Calculated properties

We ran r2SCAN ΔSCF on r2SCAN+rVV10 geometries on a surface Co atom (bonded to 9 Co, and to Cl of the adsorbate; 0.1 Å above the adsorbate-free surface's top heavy atom; one of 6 alike) beside reacted AlCl3 (split into AlCl (on Co) and 2 × Cl (on Co)) on bare Co(0001) slab (adsorption density 1.19 nm⁻²) (remark: its lab check passed, but had no case like this; other products may be lower; about the mean of a spin-split line) and found that its ΔBE(Co 2p3/2) vs. the substrate peak is -0.09 eV, its Co 2p3/2 CLS in the initial-state approximation, relative to the substrate peak is -0.12 eV and its final-state (screening) contribution to the Co 2p3/2 binding energy shift from the substrate line is 0.03 eV.